Calculated properties

RuNiSi4 [R-3m]
functional: r2SCAN meta-GGA
electronic DOS in a window of about ±0.2 eV centered on the Fermi energy: 0.341 states/eV per atom

Zn2PF [P-6m2]
functional: PBE+D3(BJ)
remark: doubtful
electronic DOS in a window of about ±0.2 eV centered on the Fermi energy: 0.087 states/eV per atom

Zr3O [P6_322], -0.5% [11-20] uniaxial strain
functional: DFT (PBEsol)
electronic DOS in a window of about ±0.2 eV centered on the Fermi energy: 0.704 states/eV per atom
strain energy: 0.215 meV per atom
axial stress under uniaxial loading (tensile positive): -0.694 GPa

KCuVN2 [P-4m2], -2% [110] uniaxial strain
functional: DFT (PBEsol)
electronic DOS in a window of about ±0.2 eV centered on the Fermi energy: 0.408 states/eV per atom
near-E_F spin polarization: 18.13 %
largest on-site spin moment: 0.682 μ_B
strain energy: 4.322 meV per atom
axial stress under uniaxial loading (tensile positive): -4.683 GPa